clean Mo(110) surface versus an a-SiO₂ surface with 4.1 OH groups per nm², initial uptake of MoCl5 after the inhibitor benzaldehyde (100 Pa; a full layer wherever it stays), precursor at 10 Pa; transition-state theory on rev-vdW-DF2//r2SCAN+rVV10 (no better than guessing on published processes) (remark: this method missed its lab check on sticking probabilities; first steps on ideal surfaces, not a film's selectivity; one patch of a glass that a learned potential made; the slab has a lower form; this approach missed its lab check on selectivity; uptake on Mo(110) may be too high; uptake on SiO2 may be too low); log10(R_Mo(110)/R_SiO₂) for uptake at 250 °C: 2.0; log10(R_Mo(110)/R_SiO₂) for uptake at 400 °C: 2.5; log10(R_Mo(110)/R_SiO₂) for uptake at 550 °C: 2.8